First-principles data

crystal, symmetry, system, theory, remark, defect formation energy [eV]
LaZrN2, "R-3m, rhombohedral", "N_i⁰, pure-element reservoirs, 28-atom supercell", DFT-PBEsol, -, 1.90
RbVP2S7, "C2, monoclinic", "neutral vanadium interstitial, pure-element reservoirs, 33-atom supercell", DFT-HSE06, doubtful: a label or description may not fit the structure that was computed, 0.44
SrScPt2Zn, "I-4m2, tetragonal", "O_i⁰, pure-element reservoirs, 25-atom supercell", DFT (LDA), doubtful: it includes the strain energy of another functional's geometry, -3.64
In5P4As, C2/m, "neutral O interstitial, 30-atom cell, from the pure elements", SevenNet-0 (machine-learned potential), -, -1.59
CrRh4Ga3, "R-3m, rhombohedral", "V_Rh⁰ (14-fold site), pure-element reservoirs, 32-atom supercell", DFT (LDA), doubtful: it includes the strain energy of another functional's geometry, 1.82
Sc3PdAg2, P4/mmm, "neutral Pd vacancy, 24-atom cell, from the pure elements", PET-MAD-S 1.6 (machine-learned potential), -, 2.61
LiH3Se2O6, Pc, "neutral O vacancy (site 4 of 6), 48-atom cell, from the pure elements", DFT-HSE06, -, 2.82
YBiO2F2, "P-4m2, tetragonal", "Y_Bi⁰, pure-element reservoirs, 24-atom supercell", DFT-r2SCAN, -, -6.98